DFT results

| Crystal | Symmetry | Case | Functional | Remark | Result | lab value |
|---|---|---|---|---|---|---|
| SnPb3F8 | Pm-3m, cubic | - | PBE | - | hole effective mass (harmonic mean over directions) 2.305 m₀ | - |
| ScNi2Si2 | I4/mmm, tetragonal | - | PBE | - | electronic DOS in a window of about ±0.4 eV centered on the Fermi energy 0.640 states/eV per atom | - |
| IrPdGe | P4/nmm, tetragonal | (100) facet, t_film = 7.8 Å | r2SCAN | doubtful: it includes the strain energy of another functional's geometry | surface energy γ 1.53 J/m^2 | - |
| CdZn5Te3Se3 | Cm, monoclinic | - | LDA | - | V/N 25.3 A^3/atom | - |
| CsRbSnI6 | F-43m | - | PET-OMAD-S (machine-learned potential) | - | V/N 42.2 A^3/atom | - |
| ordered Al1.5Ga0.5O3 | Cm, monoclinic | neutral oxygen vacancy (site 2 of 6), 40-atom simulation cell, with respect to the elemental phases | r2SCAN+D3(BJ)-ATM | - | defect formation energy 6.87 eV | - |
| CrAlB3 | Cm, monoclinic | (010) facet, t_film = 5.9 Å | LDA | doubtful | electronic DOS in a window of about ±0.2 eV centered on the Fermi energy 0.464 states/eV per atom | - |
| LuNiP | F-43m | - | PBE | - | formation energy from the elements -0.95 eV/atom | - |
| HfWO4 | Cmmm, orthorhombic | (100) facet, t_film = 10.2 Å | PBE | - | electronic DOS in a window of about ±0.2 eV centered on the Fermi energy 0.461 states/eV per atom | - |
| α-cristobalite silicon(IV) oxide | P4_12_12, tetragonal | (001) facet, t_film = 5.3 Å | LDA | doubtful: it includes the strain energy of another functional's geometry | surface energy γ 2.15 J/m^2 | SiO2 (amorphous): mean surface energy = 0.26 J/m² (296 K, total surface energy (enthalpy), heat of solution) |
| Ba2ZnGe2O7 | P-42_1m, tetragonal | - | MACE-MPA-0+D3(BJ) (machine-learned potential) | - | formation energy from the elements -2.38 eV/atom | - |
| ThRhSi3 | I4mm, tetragonal | (100) facet, t_film = 8.5 Å | r2SCAN | - | electron work function 3.86 eV | - |
| In2GaAlO6 | P-6m2, hexagonal | - | PBE | - | cell parameter a 3.327 angstrom; lattice constant c 12.11 angstrom | - |
| Nb2WCN2 | Amm2, orthorhombic | neutral niobium vacancy (next to 2 C and 4 N), cell size N_atoms = 30 | r2SCAN | - | electronic DOS in a window of about ±0.4 eV centered on the Fermi energy 0.199 states/eV per atom | - |
| BaFe2S4 | I4/m, tetragonal | (100) facet, t_film = 10.9 Å | LDA | doubtful | electron work function 4.64 eV | - |
| LiInBr2I2 | P2/m, monoclinic | - | PBE+D3(BJ) | - | V/N 30.8 A^3/atom | - |
| C14 Laves phase NbFe2 | P6_3/mmc, hexagonal | (10-10) facet, t_film = 8.1 Å | LDA | - | net spin moment 0.66 μ_B/atom | - |
| NiSbTe4 | P2/m, monoclinic | - | PBE | - | electronic DOS in a window of about ±0.4 eV centered on the Fermi energy 0.580 states/eV per atom | - |
| Suzuki-type Li6MgCl8 | Fm-3m | neutral Cl vacancy (6-fold site), 30-atom cell, from the pure elements | PBE | doubtful: it includes the strain energy of another functional's geometry | defect formation energy 4.67 eV | - |
| PtCuAl3 | P-3m1 | neutral Cu vacancy, 30-atom cell | PBE | - | mean outward NN displacement Δr around the defect -0.044 angstrom; maximum atomic displacement in the host lattice 0.098 angstrom | - |
| TiMo7N8 | P3m1 | neutral N vacancy (site 3 of 4), 32-atom cell | PBEsol | - | mean outward NN displacement Δr around the defect 0.025 angstrom; maximum atomic displacement in the host lattice 0.088 angstrom | - |
| NbWS2Se2 | Cm, monoclinic | two-dimensional crystal, 3 monolayers | r2SCAN+D3(BJ) | doubtful | electron work function 5.58 eV | - |
| In3Al3SbP2As3 | P31m | - | SevenNet-0 (machine-learned potential) | - | polycrystalline longitudinal sound velocity 4.488 km/s; polycrystalline shear wave velocity 2.270 km/s; Debye temperature from elastic constants 254.8 K | - |
| W2Mo2Se7Te | Cm | - | rVV10 | - | calculated max. energy gap near EF 0.807 eV; calculated energy of the lowest unoccupied state relative to the highest occupied state 0.807 eV | - |
| ScTaC2 | R-3m, rhombohedral | (11-20) facet, t_film = 6.3 Å | RPBE | doubtful: it includes the strain energy of another functional's geometry | surface energy γ 2.93 J/m^2 | - |
| SrHg | Pm-3m, cubic | - | PBEsol | - | electronic DOS in a window of about ±0.4 eV centered on the Fermi energy 0.677 states/eV per atom | - |
| M'-yttrium orthotantalate | - | neutral lithium interstitial, cell size N_atoms = 24 | rSCAN | - | total spin moment per cell 1.001 Bohr magnetons; maximum site-projected spin moment 0.401 Bohr magnetons | - |
| Ga2NAs | P3m1 | (11-20) surface, 7.1 Å film | PET-OMAD-S (machine-learned potential) | - | surface energy γ 0.13 J/m^2 | - |
| Zr2GeSiO8 | I-4, tetragonal | tantalum dopant on a zirconium site (site 2 of 2), 1/4 substitution | PBE | - | total spin moment per cell 1 Bohr magnetons; maximum site-projected spin moment 0.679 Bohr magnetons | - |
| MoPt2 | - | (001)-oriented slab, t ≈ 12 Å, outermost Pt atoms replaced with Pd | optB88-vdW | - | electronic DOS in a window of about ±0.2 eV centered on the Fermi energy 0.926 states/eV per atom | - |
| GeBiSbTe4 | R3m, rhombohedral | two-dimensional crystal, 1L | optB88-vdW | doubtful | conduction band minimum below the vacuum level 4.44 eV | - |
| Hf2TiS3Se3 | P3m1, trigonal | arsenic dopant on a selenium site (site 1 of 3), 1/12 substitution | PBE+D3(BJ) | - | cell parameter a 3.595 angstrom; lattice constant c 17.32 angstrom; average of the 3 shortest interatomic distances from the doping site 2.600 angstrom; change in average atomic volume -1.181 % | - |